DFT results

## CrTiSbO6 (space group P42nm)
r2SCAN+U, with HSE06's ε∞ results
static dielectric constant: 18.3

## Li2GeN2 (space group #14)
r2SCANh results
static dielectric constant: 26.0

## BaY2O4 (space group #62)
r2SCAN0 results
static dielectric constant: 16.4

## double perovskite Sr2AlTaO6
r2SCANh results
static dielectric constant: 22.7
lab value: static permittivity = 12

## CaTi2O4-type Fe3O4
r2SCAN+U, with HSE06's ε∞ results
static dielectric constant: 43.5
lab value: Fe3O4 (magnetite, Fd-3m): static permittivity = 20 (298 K, at 0.1-10 MHz)

## monoclinic AlNbO4 (space group C2/m)
HSE06 results
static dielectric constant: 12.3
lab value: static permittivity = 12 (ceramic, microwave frequency)

## AlTa2O6 (space group #136)
HSE06 results
static dielectric constant: 24.6

## Cu2CdGeSe2S2 (space group #5)
r2SCAN+rVV10 results
static dielectric constant: 12.3

## MgZn7O8 (space group #8)
r2SCAN results
static dielectric constant: 8.5

## AgSbSiO5 (space group #52)
r2SCAN0 results
static dielectric constant: 11.4

## Ba2TiOF6 (space group #9)
HSE06 results
static dielectric constant: 13.0

## popovite (Cu5O2(AsO4)2)
r2SCAN+U, with HSE06's ε∞ results
static dielectric constant: 9.3